Simulation summary

HSE06 on r2SCAN geometries run on amorphous InGaZnO4, O atom (of a hydroxyl; neighbours Ga at 1.92 Å (which has 4 O), In at 2.21 Å (6 O), Zn at 2.29 Å (5 O); H at 0.982 Å; 0.98 Å from the defect) at interstitial H (charge +1; as a hydroxyl; nearest metals Zn at 2.2 Å, Ga at 2.3 Å, In at 2.4 Å, In at 2.6 Å and Zn at 2.7 Å) (remark: such values missed their lab check; a learned potential made the glass) finished: ¹⁷O quadrupolar coupling constant C_Q = -5.00 MHz, EFG asymmetry parameter η = 0.64